{"compound": "Au3Sn", "space_group": "Fm-3m", "method": "PBEsol", "lowest ω_opt(Γ) (< 0 if imaginary) [1/cm]": 79.61}
{"compound": "GaN5Sc4", "space_group": "R-3m", "method": "PET-OMAD-S (machine-learned potential)", "lowest ω_opt(Γ) (< 0 if imaginary) [1/cm]": 97.34}
{"compound": "AuFeNi2", "space_group": "R-3m", "method": "EAM (force field)", "lowest ω_opt(Γ) (< 0 if imaginary) [1/cm]": 55.70}
{"compound": "Ag2NiSn", "space_group": "F-43m", "method": "MACE-MPA-0 (machine-learned potential)", "lowest ω_opt(Γ) (< 0 if imaginary) [1/cm]": 92.41}
{"compound": "HfNiPb", "space_group": "F-43m", "method": "LAK", "lowest ω_opt(Γ) (< 0 if imaginary) [1/cm]": 135.5}
{"compound": "WO3", "space_group": "R-3c", "system": "on the lattice of TeO3", "measured": "unstrained WO3 (P21/c): electronic permittivity 5 (300 K), refractive index 2.5 (single crystal, 298 K, mean of principal indices, modified Chaulnes method)", "method": "PBE", "lowest ω_opt(Γ) (< 0 if imaginary) [1/cm]": -208.4, "direction-averaged optical dielectric constant": 9.136, "polarization-averaged long-wavelength refractive index": 3.023}
{"compound": "Ni3PdSi4", "space_group": "R3", "method": "MACE-MPA-0 (machine-learned potential)", "lowest ω_opt(Γ) (< 0 if imaginary) [1/cm]": 110.7}
{"compound": "InAl3O6", "space_group": "Pm", "method": "MACE-MPA-0 (machine-learned potential)", "lowest ω_opt(Γ) (< 0 if imaginary) [1/cm]": 90.66}
{"compound": "hexagonal diamond Sn", "space_group": "P63/mmc", "system": "-1% biaxial strain in the (11-20) plane", "method": "PBEsol", "lowest ω_opt(Γ) (< 0 if imaginary) [1/cm]": 25.68}
{"compound": "Sn2ZrTiO6", "space_group": "Pmm2", "method": "PBE", "lowest ω_opt(Γ) (< 0 if imaginary) [1/cm]": -45.67, "direction-averaged optical dielectric constant": 6.248, "polarization-averaged long-wavelength refractive index": 2.500}
{"compound": "BiMg", "space_group": "P-6m2", "system": "+2% biaxial strain in the (0001) plane", "method": "PBEsol", "lowest ω_opt(Γ) (< 0 if imaginary) [1/cm]": 121.7}
{"compound": "AlNPSb", "space_group": "R3m", "system": "on the lattice of GaAlNP", "method": "LDA", "lowest ω_opt(Γ) (< 0 if imaginary) [1/cm]": 23.30}
{"compound": "GaAl2", "space_group": "I4/mmm", "system": "at 5 GPa", "method": "PBEsol", "lowest ω_opt(Γ) (< 0 if imaginary) [1/cm]": 106.3}
{"compound": "Al2PSb", "space_group": "P3m1", "system": "-3% uniaxial strain along [11-20]", "method": "PBE+D4", "lowest ω_opt(Γ) (< 0 if imaginary) [1/cm]": 59.32}
{"compound": "Ge2SSe", "system": "two-dimensional (2D) nanosheet", "method": "PBEsol", "lowest ω_opt(Γ) (< 0 if imaginary) [1/cm]": -92.57}
{"compound": "Cd2GeSiO6", "space_group": "R3", "system": "+0.8% uniaxial strain along [0001]", "method": "PBEsol", "lowest ω_opt(Γ) (< 0 if imaginary) [1/cm]": 110.2, "direction-averaged optical dielectric constant": 4.471, "polarization-averaged long-wavelength refractive index": 2.115, "linear birefringence (e-ray index minus o-ray index)": 0.068}